{"formula": "hydrogen at an interstitial site near the interface of nitrided SiO2 with the polar basal faces of 4H-SiC", "case": "4.9 Å into the 4H-SiC from interface 1, the Si face, (0001), of 4H-SiC against nitrided SiO2, bonded to 1 C + 1 Si at charge +1, bonded to 4 Si at charge -1", "xc": "TASK", "remark": "one site in one model; its depth differs with its charge; the same calculation in HSE06 missed its lab check", "effective correlation energy U (charge 0) [eV]": -1.47}
{"formula": "defect of charge +2 consisting of holes self-trapped as a peroxide in a loosely packed amorphous InGaZnO4 network of density 5.24 g/cm³", "case": "residing within a few Å of an O atom with states at the top of the valence band, original first shell: 2 Zn at 1.83 and 1.90 Å, 1 In at 2.11 Å", "xc": "HSE06 (relaxed in HSE06)", "remark": "a learned potential made the glass; not checked against measurements, and a related check on crystals missed; one site in one model", "effective correlation energy U [eV]": -0.26}